{"formula": "LaYGa2(110)", "sg": "P4/mmm, no. 123", "case": "10.2 Å thick film", "xc": "optB88-vdW", "workfunction [eV]": 3.31}
{"formula": "ZrPd2Al5", "sg": "I4/mmm", "case": "(100) surface, 4.1 Å film", "xc": "HSE06", "workfunction [eV]": 4.31}
{"formula": "Ba2La4Sb3O2(101)", "sg": "I4/mmm, no. 139", "case": "4.8 Å thick film", "xc": "BEEF-vdW", "workfunction [eV]": 2.70}
{"formula": "Ta3Mo", "sg": "Imma", "case": "(110) surface, 7.9 Å film", "xc": "r²SCAN+SOC", "workfunction [eV]": 3.98}
{"formula": "Co4AgAl5(110)", "sg": "P4/mmm, no. 123", "case": "6.0 Å thick film", "xc": "HISS", "workfunction [eV]": 4.63}
{"formula": "ZrNbNiP(010)", "sg": "P2_1/m, no. 11", "case": "3.6 Å thick film", "xc": "HISS", "remark": "doubtful", "workfunction [eV]": 3.31}
{"formula": "LaIrZn(11-20)", "sg": "P-6m2, no. 187", "case": "8.6 Å thick film", "xc": "HSEsol", "workfunction [eV]": 3.27}
{"formula": "MAX-phase V2CGe(11-20)", "case": "5.9 Å thick film", "xc": "HSEsol", "workfunction [eV]": 4.20}
{"formula": "MnS2", "sg": "R-3m, no. 166", "case": "2D sheet, thickness of 3 layers", "xc": "LDA", "workfunction [eV]": 6.02}
{"formula": "TiV2Mo", "case": "(110) film, about 9 Å thick", "xc": "rev-vdW-DF2", "workfunction [eV]": 4.72}
{"formula": "ZrCoSi(010)", "sg": "P2_1/m, no. 11", "case": "5.7 Å thick film", "xc": "PBEsol", "workfunction [eV]": 4.24}
{"formula": "Sb2CrS6", "sg": "C2/m, no. 12", "case": "2D sheet, thickness of 2 layers", "xc": "HSE06", "workfunction [eV]": 5.56}
{"formula": "Hf4TiC2N3(010)", "sg": "Immm, no. 71", "case": "9.0 Å thick film", "xc": "TM", "workfunction [eV]": 2.86}
{"formula": "Hf2TiS4Se2", "case": "neutral S vacancy (next to 3 Hf) in a sheet, 27-atom cell", "xc": "optPBE-vdW", "remark": "doubtful", "workfunction [eV]": 5.28}
{"formula": "Ni2AuIn4", "case": "(10-11) film, about 7 Å thick (on the ordered crystal's own axes), with Ag for the outermost In", "xc": "PBEsol", "workfunction [eV]": 4.30}
{"formula": "BaCu2GaS4", "sg": "I-42m", "case": "(100) surface, 12.7 Å film", "xc": "HSE06", "workfunction [eV]": 5.47}
{"formula": "CaLaSi2", "case": "thin (001)-oriented layer, ~13 Å thick, indexed on the ordered crystal's axes, outermost Si replaced by Ga", "xc": "OFR2", "workfunction [eV]": 4.04}
{"formula": "Ba3Au", "case": "thin (11-20)-oriented layer, roughly 14 Å in thickness, outermost Au sites occupied by Cu", "xc": "BEEF-vdW", "workfunction [eV]": 2.60}
{"formula": "TiIrZn2(110)", "sg": "F-43m, no. 216", "case": "6.5 Å thick film", "xc": "optPBE-vdW", "remark": "doubtful: the cell's symmetry or starting geometry may have kept it from a lower structure", "workfunction [eV]": 4.59}
{"formula": "CaCo2SiP(100)", "sg": "I4mm, no. 107", "case": "3.8 Å thick film", "xc": "r²SCAN+rVV10", "workfunction [eV]": 4.06}
{"formula": "VPdAu(110)", "sg": "I4mm, no. 107", "case": "5.8 Å thick film", "xc": "PBEsol", "workfunction [eV]": 4.80}
{"formula": "V5Pd", "sg": "C2/m", "case": "(110) surface, 11.4 Å film", "xc": "rVV10", "workfunction [eV]": 3.96}
{"formula": "CoAlCl6", "case": "Co-site Zn (Zn_Co) in a sheet, sublattice concentration 1/4", "xc": "PBEsol", "remark": "doubtful", "workfunction [eV]": 7.04}
{"formula": "Pd2Cu2Sn(010)", "sg": "C2/m, no. 12", "case": "8.0 Å thick film", "xc": "HSE06", "workfunction [eV]": 4.58}
{"formula": "IrO3", "sg": "R-3c", "case": "(11-20) surface, 4.8 Å film", "xc": "vdW-DF2", "workfunction [eV]": 6.94}
{"formula": "MgScZr", "case": "thin (100)-oriented layer, roughly 8 Å in thickness, outermost Mg sites occupied by Li", "xc": "LDA", "workfunction [eV]": 2.67}
{"formula": "NbWGe2Si2(100)", "sg": "C2/m, no. 12", "case": "4.1 Å thick film", "xc": "optB88-vdW", "workfunction [eV]": 4.60}
{"formula": "Zr2NiZn3(10-10)", "sg": "P6_3/mmc, no. 194", "case": "13.2 Å thick film", "xc": "HISS", "workfunction [eV]": 3.66}
{"formula": "YAgCuIn", "sg": "F-43m", "case": "(110) surface, 7.1 Å film", "xc": "LDA", "workfunction [eV]": 4.06}
{"formula": "WCoGe(10-10)", "sg": "P-62m, no. 189", "case": "15.6 Å thick film", "xc": "HSE12s", "remark": "doubtful", "workfunction [eV]": 4.49}
{"formula": "SrMg2InGe(100)", "sg": "I4mm, no. 107", "case": "4.5 Å thick film", "xc": "r²SCAN+SOC", "workfunction [eV]": 3.09}
{"formula": "CaFeIrP2(100)", "sg": "I-4m2, no. 119", "case": "7.8 Å thick film", "xc": "LDA", "remark": "doubtful: the cells may differ in a second way, such as a distortion that only some of them made, so their differences needn't come from the stated change", "workfunction [eV]": 4.16}